First-principles data

HSE06 ΔSCF on r2SCAN+rVV10 geometries gives a surface Hf atom (bonded to 6 O, and to N of the adsorbate; 1.6 Å below the adsorbate-free surface's top heavy atom) beside intact adsorbed (3-aminopropyl)triethoxysilane on hydroxylated monoclinic HfO₂(1̄11) surface (2.3 terminal OH/nm², 2.3 bridging OH/nm²) (coverage 0.76 per nm²) (remark: its lab check passed, but had no case like this; partly dissociated, with a bond stretched by over 18%; its calibration, in a metal, may not carry over; a bond of the surface opens; less sure for a transition metal in a compound) a Hf 4f7/2 core-level binding energy (CLBE, from the surface's pre-adsorption vacuum level, aligned to one measured peak) of 21.41 eV.